Computed values

At the HSE level, In₄AsP₃ (No. 31) shows a theoretical minimum direct energy gap of 1.22 eV and a theoretical band gap including spin-orbit coupling of 1.16 eV.